First-principles data

| Compound | Space group | Functional | Remark | Hole mass (harmonic mean over directions) [m_e] |
|---|---|---|---|---|
| Al₂Sn₂O₇ | C2/c | mBEEF | doubtful | 1.797 |